Computed values

At the PBE+D3(BJ) level, S-site Br (Br_S) (site 5 of 6) in Mo4S6SeTe (Pm, no. 6) (sublattice concentration 1/12) (remark: doubtful) shows a net spin magnetisation per cell of 0.085 μB and a largest on-site spin moment of 0.027 μB. According to r²SCAN+rVV10, Si-site Fe (Fe_Si) in YScSi2O7 (C2, no. 5) (sublattice concentration 1/6) has a net spin magnetisation per cell of 4 μB and a largest on-site spin moment of 2.864 μB. At the PBE level, Ga-site Zn (Zn_Ga) in Al3GaO6 (Cm, no. 8) (sublattice concentration 1/4) shows a net spin magnetisation per cell of 0.982 μB and a largest on-site spin moment of 0.096 μB. At the PBE level, a neutral Ta vacancy (V_Ta) (site 1 of 2) in NaLiTa2O6 (R3, no. 146) (calculated in a cell of 40 atoms) shows a net spin magnetisation per cell of 1 μB and a largest on-site spin moment of 0.262 μB. According to LDA, a neutral H interstitial in wurtzite AlAs (P63mc) (36-atom cell) (remark: doubtful) has a net spin magnetisation per cell of 0.226 μB and a largest on-site spin moment of 0.017 μB. At the r2SCAN level, C substituting for N (site 2 of 2) in a sheet of ScNbN2Br2 (25% C) (remark: doubtful: the moment doesn't fit the electron count, so bands are partly filled on this k-mesh) shows a net spin magnetisation per cell of 0.760 μB and a largest on-site spin moment of 0.257 μB. According to PBE, a neutral interstitial F atom (F_i) in MgCdZn4O6 (P1, no. 1) (calculated in a cell of 24 atoms) (remark: doubtful: the moment doesn't fit the electron count, so bands are partly filled on this k-mesh) has a net spin magnetisation per cell of 0.641 μB and a largest on-site spin moment of 0.086 μB. At the PBEsol level, N substituting for O in a sheet of Tl2O (25% N) (remark: doubtful: the moment doesn't fit the electron count, so bands are partly filled on this k-mesh) shows a net spin magnetisation per cell of 0.844 μB and a largest on-site spin moment of 0.500 μB. At the r2SCAN level, a neutral Cu interstitial in WO3 (Pm-3m) (32-atom cell) (remark: doubtful) shows a net spin magnetisation per cell of 0.332 μB and a largest on-site spin moment of 0.068 μB. At the PBE level, O-site N (N_O) (site 1 of 5) in Y2GeSiO7 (Cm, no. 8) (sublattice concentration 1/21) shows a net spin magnetisation per cell of 1 μB and a largest on-site spin moment of 0.565 μB. At the PBE level, a neutral N vacancy (V_N) (site 1 of 6) in YSc2Al3N6 (Cm, no. 8) (calculated in a cell of 24 atoms) (remark: doubtful) shows a net spin magnetisation per cell of 0.317 μB and a largest on-site spin moment of 0.036 μB. According to LDA, a neutral H interstitial in Na3Cl2I (P-3m1) (under +2.4% of biaxial strain in the (0001) plane (on the ordered crystal's own axes), 24-atom cell) has a net spin magnetisation per cell of 1 μB and a largest on-site spin moment of 0.168 μB. According to PBE, a neutral Ge vacancy (V_Ge) (site 4 of 4) in SnGe2N4 (Pm, no. 6) (calculated in a cell of 28 atoms) has a net spin magnetisation per cell of 4.001 μB and a largest on-site spin moment of 0.580 μB. According to PBE, a neutral Sb vacancy (V_Sb) in Pb4Ti2Sb2O13 (Imm2, no. 44) (calculated in a cell of 42 atoms) (remark: doubtful) has a net spin magnetisation per cell of 0.962 μB. According to r2SCAN, a neutral Zn vacancy in Mg2ZnO3 (P21/m) (24-atom cell) has a net spin magnetisation per cell of 2 μB and a largest on-site spin moment of 0.219 μB. At the PBE level, In-site Pb (Pb_In) (next to 1 As and 3 P) in In3Al2P2As3 (Cm, no. 8) (sublattice concentration 1/9) (remark: doubtful) shows a net spin magnetisation per cell of 0.333 μB and a largest on-site spin moment of 0.033 μB. At the r2SCAN level, Pb substituting for Ga (6-fold site) in GaAlO3 (Cm) (1 in 6) shows a net spin magnetisation per cell of 1 μB and a largest on-site spin moment of 0.151 μB. According to PBE, a neutral Hf vacancy in HfZrO4 (P-4m2) (24-atom cell) has a net spin magnetisation per cell of 4 μB and a largest on-site spin moment of 0.576 μB. At the revPBE+D3(BJ) level, Se-site Sb (Sb_Se) (site 7 of 7) in BaGa4Se7 (Pc, no. 7) (sublattice concentration 1/14) (remark: doubtful) shows a net spin magnetisation per cell of 0.333 μB and a largest on-site spin moment of 0.194 μB. At the r²SCAN+rVV10 level, a neutral Sn vacancy (V_Sn) (site 1 of 3) in Sn3Ge5 (P3m1, no. 156) (calculated in a cell of 32 atoms) (remark: doubtful) shows a net spin magnetisation per cell of 0.269 μB and a largest on-site spin moment of 0.031 μB. According to PBE, a neutral Al vacancy (site 1 of 2) in defect chalcopyrite CdAl2S4 (I-4) (35-atom cell) has a net spin magnetisation per cell of 1 μB and a largest on-site spin moment of 0.207 μB. At the rev-vdW-DF2 level, O-site N (N_O) (site 2 of 6) in WMoO6 (P2_1/m, no. 11) (4.17% N substitution) shows a net spin magnetisation per cell of 0.997 μB and a largest on-site spin moment of 0.431 μB. According to PBEsol, a neutral Si vacancy in SiO2 (I41/amd) (30-atom cell) has a net spin magnetisation per cell of 3.999 μB and a largest on-site spin moment of 0.401 μB. According to LAK, Se substituting for S in MnS (R-3m) (1 in 14) has a net spin magnetisation per cell of 0.000 μB and a largest on-site spin moment of 4.313 μB. According to PBE, O-site Cl (Cl_O) (6-fold site) in Sr2GaTaO6 (I4/m, no. 87) (sublattice concentration 1/24) (remark: doubtful: the moment doesn't fit the electron count, so bands are partly filled on this k-mesh) has a net spin magnetisation per cell of 0.553 μB and a largest on-site spin moment of 0.186 μB. At the PBE level, a neutral interstitial H atom (H_i) in Ag2CdO4 (I4_1/amd, no. 141) (calculated in a cell of 28 atoms) (remark: doubtful: the moment doesn't fit the electron count, so bands are partly filled on this k-mesh) shows a net spin magnetisation per cell of 0.555 μB and a largest on-site spin moment of 0.074 μB. According to PBEsol, In-site Pb (Pb_In) (site 1 of 2) in In2AlGaS6 (R3, no. 146) (sublattice concentration 1/6) (remark: doubtful) has a net spin magnetisation per cell of 0.250 μB and a largest on-site spin moment of 0.034 μB. According to PBEsol, Sb substituting for Hg in K2HgO2 (I4/mmm) (1 in 5) has a net spin magnetisation per cell of 1 μB and a largest on-site spin moment of 0.179 μB. According to PBE, Mn substituting for Cu in Cu2O (Pn-3m) (1 in 16) has a net spin magnetisation per cell of 4.031 μB and a largest on-site spin moment of 3.918 μB. At the r²SCAN+rVV10 level, Cr-site Sn (Sn_Cr) in CuAlCr4S8 (I-4m2, no. 119) (sublattice concentration 1/8) shows a net spin magnetisation per cell of 20 μB and a largest on-site spin moment of 2.765 μB. At the r2SCAN level, a neutral H vacancy (site 2 of 2) in LiH2N (C2) (32-atom cell) shows a net spin magnetisation per cell of 1 μB. According to HSE06, S-site Br (Br_S) (next to 3 Sn) in ZrSnS2Se2 (P3m1, no. 156) (sublattice concentration 1/8) (remark: doubtful) has a net spin magnetisation per cell of 0.500 μB and a largest on-site spin moment of 0.052 μB.